Calculated properties

amorphous In-Ga-Zn oxide (In:Ga:Zn = 2:1:2), O atom (bonded to 2 In and 1 Ga; 3.04 Å from the defect) at an O vacancy holding two H (charge +2; as one H on metal and a hydroxyl; the missing O was bonded to 3 In and 1 Zn; nearest metals Zn at 1.9 Å, In at 2.1 Å, In at 2.2 Å, Ga at 3.7 Å and In at 3.8 Å)
functional: HSE06 on r2SCAN geometries
remark: such values missed their lab check; a learned potential made the glass
¹⁷O quadrupole coupling constant (C_Q): 2.68 MHz

OH⁻-mediated breaking of the Si–H bond of SiH<sub>2</sub>(NH<sub>2</sub>)–H in water (cluster model for H-rich nitride or polysilazane), 3 additional explicit water molecules, 1 M etchant, associative mechanism
functional: B3LYP-D4/C-PCM
remark: this method missed its lab check
Gibbs free energy increase at 25 °C between the two points that define the ωB97M-V barrier: 46.9 kJ mol⁻¹

clean (110) surface of molybdenum, C atom (in C10H9ClHf; bonded to 2 C and Hf, and to 2 Mo of the surface) of reacted HfCp2Cl2 (split into C10H9ClHf (on Mo), H (on Mo) and Cl (on Mo)), adsorbate coverage of 0.89 per nm²
functional: r2SCAN ΔSCF on r2SCAN+rVV10 geometries
remark: not checked against measurements; other products may be lower
initial-state part of the C 1s shift (relative to C bonded to H, 2 C and Hf in gaseous HfCp2Cl2, after adding the adsorbate-free surface's work function): 1.00 eV

SnO2 (P42/mnm) with I on 2.08% of the O sites (1.1×10²¹ cm⁻³), periodic array of neutral dopants, at the undoped r2SCAN lattice, site symmetry m, no spin-orbit coupling
functional: TASK on r2SCAN geometries
remark: the same calculation in HSE06 missed its lab check; another form is close in energy, and other methods may prefer it
calculated energy gap change of the dopant-free host with an equal number of excess electrons in a homogeneous neutralizing background: -0.021 eV
increase in the optical gap ΔE<sub>g</sub>,opt (undoped host, equal electron density in jellium): 1.390 eV
electron effective mass from the plasma frequency (undoped host in jellium, same n): 0.412 mₑ
bare free-carrier plasmon energy of the impurity-free host with the same number of added electrons in jellium: 1.96 eV